Simulation summary

BaCdAsF (No. 129); DFT-PBE; computed E$_{gap}$: 0.98 eV
BaPbTi$_{2}$O$_{6}$ (No. 123); HSEsol; computed E$_{gap}$: 3.04 eV
cubic Si$_{3}$N$_{4}$; HSE06@PBE; computed E$_{gap}$: 4.74 eV; vs expt.: band gap = 5.05 eV (γ, spinel, direct)
La2TaNbO8 (C2), on the lattice of Y2TaNbO8; B3LYP; computed E$_{gap}$: 5.64 eV